ferroelectric orthorhombic ZrO₂, (010)-plane biaxial strain: +0.5% by DFT-r2SCAN => longest O bond length in the first coordination shell 2.287 angstrom, out-of-plane strain ε_⊥ for the (010) orientation -0.341 %
Zn₃MgO₄ [#65], -2.4% axial strain in the [100] direction by DFT-r2SCAN => longest O bond length in the first coordination shell 2.190 angstrom, average lateral strain 0.732 %
MgZnO2 [Pmmn], -0.75% biaxial strain in the (100) plane by DFT-r2SCAN => longest O bond length in the first coordination shell 2.151 angstrom, out-of-plane strain ε_⊥ for the (100) orientation 0.497 %
Sc4TiO8 [C2/m], +1.5% biaxial strain in the (010) plane by DFT-r2SCAN => longest O bond length in the first coordination shell 2.405 angstrom, out-of-plane strain ε_⊥ for the (010) orientation -0.673 %